| formula | symmetry | functional | 4p orbital population per Rb atom (occupied states) | mean energy of the filled rubidium 4p states measured from the valence band edge [eV] | 3d orbital population per Zn atom (occupied states) | mean energy of the filled zinc 3d states measured from the valence band edge [eV] | 4d orbital population per Mo atom (occupied states) | mean energy of the filled molybdenum 4d states measured from the valence band edge [eV] |
|---|---|---|---|---|---|---|---|---|
| RbZnMoF6 | Imma | r²SCAN+U | 6.0 | -10.13 | 9.9 | -4.28 | 3.8 | -2.67 |